With r2SCAN molecular dynamics, we obtain for the recoil ejection of SiF2 from the surface of initially clean Si(100)-p(2×2) (asymmetric dimers) with 8.5 F/nm² added (single trajectory, recoil energy 5.12 eV, whole SiF₂ group kicked along the outward surface normal, 2 Si–Si bonds to the surface, group's Si atom 1.49 Å below the topmost atom, 1.18 nm² cell, 0 K) (remark: may be off, as the trajectory didn't conserve energy well) a perpendicular kinetic energy E_⊥ of SiF₂ at 14.58 fs of 4.23 eV, a perpendicular kinetic energy E_⊥ of SiF₂ at 29.42 fs of 2.76 eV, a perpendicular kinetic energy E_⊥ of SiF₂ at 50.17 fs of 1.18 eV, a perpendicular kinetic energy E_⊥ of SiF₂ at 262.66 fs of 0.02 eV, a perpendicular kinetic energy E_⊥ of SiF₂ at 377.07 fs of 0.11 eV and a perpendicular kinetic energy E_⊥ of SiF₂ at 465.34 fs of 0.11 eV.